Computed values

amorphous In-Zn oxide (In:Zn = 1:1), Zn atom (bonded to 4 O; 3.14 Å from the defect) at an O vacancy (charge +2; the missing O was bonded to 2 In and 2 Zn; nearest metals Zn at 2.1 Å, In at 2.3 Å, In at 2.5 Å, Zn at 3.0 Å and Zn at 3.1 Å) by HSE06 on r2SCAN geometries (remark: such values missed their lab check; a learned potential made the glass) => ⁶⁷Zn C_Q 30.9 MHz
amorphous phase of In-Ga-Zn-O with 5:1:6 cation stoichiometry, Zn atom (bonded to 4 O; 3.78 Å from the defect) at an O vacancy holding one H (charge +1; as H on metal; the missing O was bonded to 2 In and 2 Zn; nearest metals Zn at 2.0 Å, In at 2.3 Å, Zn at 2.4 Å, In at 2.5 Å and Zn at 2.9 Å) by LAK on r2SCAN geometries (remark: such values missed their lab check; a learned potential made the glass) => ⁶⁷Zn C_Q -10.4 MHz